Calculated properties

At the r2SCAN level, a Ga atom (bonded to 4 O; 2.88 Å from the defect) at an O vacancy with one H 2.4 Å away (charge -1; as H on metal; the missing O was bonded to 2 Ga and 1 Zn; the metals nearest to the vacant site are Ga at 1.5 Å, Zn at 1.7 Å, Ga at 2.1 Å, Ga at 2.6 Å and Ga at 2.9 Å) in non-crystalline Ga-Zn oxide of metal composition Ga:Zn = 5:1 (remark: not checked against measurements; a learned potential made the glass; metals trap two of the electrons; without the cell's charged background, about 0.2 eV higher per unit of positive charge; with the core hole its sign may differ) shows an initial-state Ga 1s binding energy relative to the average for gallium in the defect-free film of 0.27 eV and a change in the atom's initial-state Ga 1s binding energy on introducing the defect of 0.24 eV.

According to r2SCAN, a Ga atom (neighbours O at 1.91, 1.94, 2.01 and 2.11 Å; H at 1.60 Å; nearest metal Ga at 3.11 Å; 1.6 Å from the defect) at interstitial H (charge -1; as H on metal; nearest metals Ga at 1.6 Å, Ga at 2.9 Å, In at 2.9 Å, In at 3.0 Å and Ga at 3.2 Å) in non-crystalline In-Ga oxide of metal composition In:Ga = 3:1 (remark: not checked against measurements; a learned potential made the glass; usually not the lowest form at this charge; without the cell's charged background, about 0.2 eV higher per unit of positive charge; with the core hole its sign may differ) has an initial-state Ga 1s binding energy relative to the average for gallium in the defect-free film of -0.40 eV and a change in the atom's initial-state Ga 1s binding energy on introducing the defect of -0.61 eV.